Computed values

Within HSE, wurtzite AlN alloyed with Fe at 16.7% of the cation sites (zero stress, one Al40Fe8N48 special quasirandom structure (SQS), single-domain) (remark: not checked against measurements; an electronic state is unsure) is found to have a second-order elastic constant C11 of 378 GPa, a second-order elastic constant C12 of 143 GPa, a second-order elastic constant C13 of 118 GPa, a second-order elastic constant C33 of 354 GPa and a second-order elastic constant C44 of 111 GPa.
wurtzite GaN alloyed with In at 16.7% of the cation sites (film orientation (0001), +1% biaxial strain, single quasi-random Ga40In8N48 supercell, mono-domain) was studied in r²SCAN+rVV10 (remark: not checked against measurements), where its second-order elastic constant C11 equals 316 GPa, its second-order elastic constant C12 equals 118 GPa, its second-order elastic constant C13 equals 96 GPa, its second-order elastic constant C33 equals 342 GPa and its second-order elastic constant C44 equals 88 GPa.
wurtzite AlN with Sc on 33.3% of the cation sites ((0001) film at +3% biaxial strain, one quasi-random Al32Sc16N48 cell, single domain) was studied in GGA-PBEsol (remark: not checked against measurements), where its second-order elastic constant C11 equals 278 GPa, its second-order elastic constant C12 equals 140 GPa, its second-order elastic constant C13 equals 133 GPa, its second-order elastic constant C33 equals 109 GPa and its second-order elastic constant C44 equals 123 GPa.
wurtzite GaN alloyed with B at 16.7% of the cation sites (film orientation (0001), +1% biaxial strain, single quasi-random Ga40B8N48 supercell, mono-domain) was studied in DFT-LDA (remark: not checked against measurements; linear only in small strains), where its second-order elastic constant C11 equals 386 GPa, its second-order elastic constant C12 equals 129 GPa, its second-order elastic constant C13 equals 109 GPa, its second-order elastic constant C33 equals 411 GPa and its second-order elastic constant C44 equals 112 GPa.
Within DFT-LDA, polar o-Hf0.5Zr0.5O2 with 6.25% of the cations replaced by La and 1.56% of the O sites left vacant as compensation (σ = 0, Hf15Zr15La2O63 SQS (one configuration), monodomain, direction 1 = longest axis, direction 3 = +P defined from the fluorite structure) (remark: not checked against measurements) is found to have a second-order elastic constant C11 of 379 GPa, a second-order elastic constant C22 of 370 GPa, a second-order elastic constant C33 of 363 GPa, a second-order elastic constant C23 of 130 GPa, a second-order elastic constant C13 of 127 GPa and a second-order elastic constant C12 of 155 GPa.
Within DFT-LDA, wurtzite Al0.75Sc0.25N alloyed with Y at 16.7% of the cation sites (film orientation (0001), +1% biaxial strain, single quasi-random Al28Sc12Y8N48 supercell, mono-domain) (remark: not checked against measurements) is found to have a second-order elastic constant C11 of 260 GPa, a second-order elastic constant C12 of 149 GPa, a second-order elastic constant C13 of 134 GPa, a second-order elastic constant C33 of 164 GPa and a second-order elastic constant C44 of 98 GPa.
Within HSE, charge-compensated W-doped polar orthorhombic Hf0.5Zr0.5O2 (Pca2_1) with W on 12.5% and vacancies on 6.25% of the cation sites (σ = 0, Zr14Hf12W4O64 SQS (one configuration), monodomain, direction 1 = longest axis, direction 3 = +P defined from the fluorite structure) (remark: not checked against measurements; the polar phase is strongly distorted) is found to have a second-order elastic constant C11 of 160 GPa, a second-order elastic constant C22 of 291 GPa, a second-order elastic constant C33 of 271 GPa, a second-order elastic constant C23 of 102 GPa, a second-order elastic constant C13 of 26 GPa and a second-order elastic constant C12 of 86 GPa.
Within r²SCAN, Ce-doped polar orthorhombic ZrO2 (Pca2₁) with Ce on 12.5% of cation sites (coherently strained (111) film, 0% biaxial, disorder represented by one Zr28Ce4O64 quasirandom cell, single ferroelectric domain, 1-axis long, 3-axis parallel to the fluorite-referenced polarization) (remark: not checked against measurements) is found to have a second-order elastic constant C11 of 325 GPa, a second-order elastic constant C22 of 375 GPa, a second-order elastic constant C33 of 373 GPa, a second-order elastic constant C23 of 132 GPa, a second-order elastic constant C13 of 106 GPa and a second-order elastic constant C12 of 131 GPa.
wurtzite-type GaN with lithium substituted on 8.33% and phosphorus on 8.33% of the cation sites (zero stress, one Ga40Li4P4N48 special quasirandom structure (SQS), single-domain) was studied in HSE (remark: not checked against measurements), where its second-order elastic constant C11 equals 318 GPa, its second-order elastic constant C12 equals 115 GPa, its second-order elastic constant C13 equals 86 GPa, its second-order elastic constant C33 equals 311 GPa and its second-order elastic constant C44 equals 87 GPa.
wurtzite Al0.75Sc0.25N with Be on 4.17% of the cation sites and O on 4.17% of the anion sites (zero stress, one Al34Sc12Be2N46O2 special quasirandom structure (SQS), single-domain) was studied in DFT-LDA (remark: not checked against measurements), where its second-order elastic constant C11 equals 312 GPa, its second-order elastic constant C12 equals 148 GPa, its second-order elastic constant C13 equals 132 GPa, its second-order elastic constant C33 equals 221 GPa and its second-order elastic constant C44 equals 102 GPa.
Within r²SCAN, polar orthorhombic (Pca21) HfO2 with Tm on 12.5% of the cation sites and compensating vacancies on 3.12% of the O sites (stress-free, one quasi-random Hf28Tm4O62 cell, single domain, axis 1 the long one and 3 along the polarization as counted from fluorite) (remark: not checked against measurements) is found to have a second-order elastic constant C11 of 345 GPa, a second-order elastic constant C22 of 387 GPa, a second-order elastic constant C33 of 393 GPa, a second-order elastic constant C23 of 132 GPa, a second-order elastic constant C13 of 111 GPa and a second-order elastic constant C12 of 142 GPa.
Within r²SCAN+rVV10, O-deficient orthorhombic Pca2_1 Hf0.5Zr0.5O2 with uncompensated vacancies on 1.56% of the O sites (coherently strained (111) film, -2% biaxial, disorder represented by one Hf16Zr16O63 quasirandom cell, single ferroelectric domain, 1-axis long, 3-axis parallel to the fluorite-referenced polarization) (remark: not checked against measurements) is found to have a second-order elastic constant C11 of 434 GPa, a second-order elastic constant C22 of 409 GPa, a second-order elastic constant C33 of 369 GPa, a second-order elastic constant C23 of 135 GPa, a second-order elastic constant C13 of 135 GPa and a second-order elastic constant C12 of 183 GPa.
polar orthorhombic (Pca21) ZrO2 with Ca on 3.12% of the cation sites and compensating vacancies on 1.56% of the O sites ((111) film at -3% biaxial strain, one quasi-random Zr31CaO63 cell, single domain, axis 1 the long one and 3 along the polarization as counted from fluorite) was studied in r²SCAN+rVV10 (remark: not checked against measurements), where its second-order elastic constant C11 equals 417 GPa, its second-order elastic constant C22 equals 384 GPa, its second-order elastic constant C33 equals 356 GPa, its second-order elastic constant C23 equals 124 GPa, its second-order elastic constant C13 equals 141 GPa and its second-order elastic constant C12 equals 181 GPa.
wurtzite Al0.75Sc0.25N doped with Si (6.25% of cation sites), charge-compensated by cation vacancies (2.08% of cation sites) (film orientation (0001), +1% biaxial strain, single quasi-random Al32Sc12Si3N48 supercell, mono-domain) was studied in GGA-PBEsol (remark: not checked against measurements), where its second-order elastic constant C11 equals 294 GPa, its second-order elastic constant C12 equals 132 GPa, its second-order elastic constant C13 equals 115 GPa, its second-order elastic constant C33 equals 192 GPa and its second-order elastic constant C44 equals 100 GPa.
Within DFT-LDA, polar o-Hf0.5Zr0.5O2 with 6.25% of the cations replaced by Er and 1.56% of the O sites left vacant as compensation (coherently strained (111) film, 0% biaxial, disorder represented by one Hf15Zr15Er2O63 quasirandom cell, single ferroelectric domain, 1-axis long, 3-axis parallel to the fluorite-referenced polarization) (remark: not checked against measurements) is found to have a second-order elastic constant C11 of 396 GPa, a second-order elastic constant C22 of 392 GPa, a second-order elastic constant C33 of 383 GPa, a second-order elastic constant C23 of 135 GPa, a second-order elastic constant C13 of 133 GPa and a second-order elastic constant C12 of 167 GPa.
polar orthorhombic (Pca21) HfO2 with uncompensated vacancies on 1.56% of the O sites (stress-free, Hf32O63 cell, single domain, axis 1 the long one and 3 along the polarization as counted from fluorite) was studied in DFT-LDA (remark: not checked against measurements), where its second-order elastic constant C11 equals 427 GPa, its second-order elastic constant C22 equals 410 GPa, its second-order elastic constant C33 equals 385 GPa, its second-order elastic constant C23 equals 137 GPa, its second-order elastic constant C13 equals 134 GPa and its second-order elastic constant C12 equals 174 GPa.
polar o-HfO2 with 6.25% of the cations replaced by Cr and 1.56% of the O sites left vacant as compensation (σ = 0, Hf30Cr2O63 SQS (one configuration), monodomain, direction 1 = longest axis, direction 3 = +P defined from the fluorite structure) was studied in GGA-PBEsol (remark: not checked against measurements), where its second-order elastic constant C11 equals 357 GPa, its second-order elastic constant C22 equals 382 GPa, its second-order elastic constant C33 equals 366 GPa, its second-order elastic constant C23 equals 127 GPa, its second-order elastic constant C13 equals 110 GPa and its second-order elastic constant C12 equals 144 GPa.
Within r²SCAN+rVV10, Ti-doped polar orthorhombic ZrO2 (Pca2₁) with Ti on 6.25% of cation sites (coherently strained (111) film, -2% biaxial, disorder represented by one Zr30Ti2O64 quasirandom cell, single ferroelectric domain, 1-axis long, 3-axis parallel to the fluorite-referenced polarization) (remark: not checked against measurements) is found to have a second-order elastic constant C11 of 413 GPa, a second-order elastic constant C22 of 392 GPa, a second-order elastic constant C33 of 364 GPa, a second-order elastic constant C23 of 126 GPa, a second-order elastic constant C13 of 123 GPa and a second-order elastic constant C12 of 169 GPa.
Within HSE, wurtzite GaN with Dy on 8.33% of the cation sites (stress-free, one quasi-random Ga44Dy4N48 cell, single domain) (remark: not checked against measurements) is found to have a second-order elastic constant C11 of 325 GPa, a second-order elastic constant C12 of 132 GPa, a second-order elastic constant C13 of 107 GPa, a second-order elastic constant C33 of 334 GPa and a second-order elastic constant C44 of 90 GPa.
Within r²SCAN+rVV10, polar orthorhombic (Pca21) Hf0.5Zr0.5O2 with Gd on 3.12% of the cation sites, Sc on 3.12% of the cation sites and compensating vacancies on 1.56% of the O sites (stress-free, one quasi-random Hf15Zr15GdScO63 cell, single domain, axis 1 the long one and 3 along the polarization as counted from fluorite) (remark: not checked against measurements) is found to have a second-order elastic constant C11 of 378 GPa, a second-order elastic constant C22 of 388 GPa, a second-order elastic constant C33 of 384 GPa, a second-order elastic constant C23 of 126 GPa, a second-order elastic constant C13 of 118 GPa and a second-order elastic constant C12 of 150 GPa.
wurtzite ZnO with Li on 8.33% of the cation sites and Sc on 8.33% of the cation sites (stress-free, one quasi-random Zn40Li4Sc4O48 cell, single domain) was studied in r²SCAN (remark: not checked against measurements), where its second-order elastic constant C11 equals 189 GPa, its second-order elastic constant C12 equals 116 GPa, its second-order elastic constant C13 equals 96 GPa, its second-order elastic constant C33 equals 156 GPa and its second-order elastic constant C44 equals 38 GPa.
polar o-Hf0.5Zr0.5O2 with 6.25% of the cations replaced by Mg and 3.12% of the O sites left vacant as compensation (coherently strained (111) film, 0% biaxial, disorder represented by one Hf15Zr15Mg2O62 quasirandom cell, single ferroelectric domain, 1-axis long, 3-axis parallel to the fluorite-referenced polarization) was studied in GGA-PBEsol (remark: not checked against measurements), where its second-order elastic constant C11 equals 338 GPa, its second-order elastic constant C22 equals 367 GPa, its second-order elastic constant C33 equals 375 GPa, its second-order elastic constant C23 equals 127 GPa, its second-order elastic constant C13 equals 108 GPa and its second-order elastic constant C12 equals 136 GPa.
Within r²SCAN+rVV10, wurtzite ZnO with Be on 33.3% of the cation sites (stress-free, one quasi-random Zn32Be16O48 cell, single domain) (remark: not checked against measurements) is found to have a second-order elastic constant C11 of 250 GPa, a second-order elastic constant C12 of 129 GPa, a second-order elastic constant C13 of 117 GPa, a second-order elastic constant C33 of 260 GPa and a second-order elastic constant C44 of 56 GPa.
Within DFT-LDA, polar orthorhombic (Pca21) HfO2 with Mg on 6.25% of the cation sites and compensating vacancies on 3.12% of the O sites ((001) film at +2% biaxial strain, one quasi-random Hf30Mg2O62 cell, single domain, axis 1 the long one and 3 along the polarization as counted from fluorite) (remark: not checked against measurements) is found to have a second-order elastic constant C11 of 316 GPa, a second-order elastic constant C22 of 367 GPa, a second-order elastic constant C33 of 367 GPa, a second-order elastic constant C23 of 119 GPa, a second-order elastic constant C13 of 101 GPa and a second-order elastic constant C12 of 106 GPa.